Calculated properties

RbTl2LaCl6 [R3, rhombohedral] by r2SCAN+rVV10 → valence-band hole effective mass within the ab plane 2.9 m_e, hole mass parallel to the c-axis 30 m_e
C3H14N2O11S2U [P2/c, monoclinic] by r2SCAN+rVV10 → hole mass parallel to the c-axis 4.0 m_e, effective hole mass parallel to b 9.2 m_e
Na6CeO5 [I4mm, tetragonal] by r²SCAN → valence-band hole effective mass within the ab plane 2.4 m_e, hole mass parallel to the c-axis 34 m_e
SbO(PO4) [P2_12_12_1, orthorhombic] by r²SCAN → m*h,a 2.6 m_e, effective hole mass parallel to b 25 m_e
Na2Cd(SO4)2·4H2O [P21/c] by r²SCAN → effective hole mass parallel to b 8.1 m_e, m*h,a 30 m_e
NaNdS2 [R-3m, rhombohedral] by r²SCAN → valence-band hole effective mass within the ab plane 2.1 m_e, hole mass parallel to the c-axis 0.89 m_e
KMo2O2(PO4)(P2O7) [C2/c, monoclinic] by r2SCAN+U → hole band mass in a direction inclined at 18° to [001] 3.3 m_e, hole effective mass at 18 degrees from the direction perpendicular to the bc plane 5.0 m_e, effective hole mass parallel to b 8.7 m_e
CsLiAgCl3 [Cmcm] by r2SCAN+rVV10 → m*h,a 0.75 m_e, hole mass parallel to the c-axis 1.4 m_e
C12HNF10 [C2, monoclinic] by r2SCAN+rVV10 → hole mass parallel to the c-axis 9.7 m_e, effective hole mass parallel to b 15 m_e, hole effective mass along a* 26 m_e
Na3RuBr7 [Cm, monoclinic] by r2SCAN+rVV10 → m*h,a 2.5 m_e, effective hole mass parallel to b 4.4 m_e
ordered Rb0.8Li0.2I [R-3m, rhombohedral] by r2SCAN+rVV10 → valence-band hole effective mass within the ab plane 6.5 m_e
PdBr2 [C2/c] by r2SCAN+rVV10 → effective hole mass parallel to b 1.1 m_e, hole effective mass at 2 degrees from the direction perpendicular to the bc plane 2.2 m_e, hole band mass in a direction inclined at 2° to [001] 2.6 m_e